First-principles data

monoclinic hafnium oxide, defect pair of indium at the hafnium position and lithium in an interstitial position, charge +1, spin 1/2, about C1 symmetry, nucleus: O with 2 Hf at 2.07 to 2.11 Å, 1 In at 2.28 Å and 1 O at 2.33 Å, 2.33 Å from the atom with the most spin by r2SCAN on HSE06 geometries => CQ(¹⁷O) -7.57 MHz, Voronoi spin population of the atom 0.398 electrons
m-zirconia, palladium at the zirconium position, charge +2, spin 1, about C1 symmetry, nucleus: O with 3 Zr at 2.06 to 2.14 Å, 4.75 Å from the atom with the most spin by DD-PBE0 on HSE06 geometries (remark: a lower, rearranged state exists; the sign means little, as η is near 1) => CQ(¹⁷O) -0.63 MHz
alpha-alumina, defect pair of gallium at the aluminum position and magnesium at the aluminum position, charge +1, spin 1, about C1 symmetry, nucleus: O with 3 Al at 1.83 to 1.92 Å and 1 Mg at 1.96 Å, 4.24 Å from the atom with the most spin by HSE06 (remark: the sign means little, as η is near 1) => CQ(¹⁷O) 1.87 MHz, electric field gradient asymmetry parameter 0.94
HfZrO4 (space group Pc), Sr on Hf's site next to a vacancy of O, polar orthorhombic phase, Hf and Zr in alternate (001) planes, charge -1, spin 1/2, on the O site with 2 Hf and 1 Zr at a mean 2.11 Å, about C1 symmetry, nucleus: O with 2 Hf at 2.04 to 2.26 Å and 2 Zr at 2.15 to 2.27 Å, 5.48 Å from the atom with the most spin by r2SCAN on HSE06 geometries => CQ(¹⁷O) -1.00 MHz, Voronoi spin population of the atom 0.010 electrons